First-principles data

MnRhBi3 (Cmmm); r2SCAN; density: 10.05 g/cm³; energy above competing phases: 26 meV/atom; cohesive energy: 3.26 eV/atom; states at Fermi level: 0.38 per eV per atom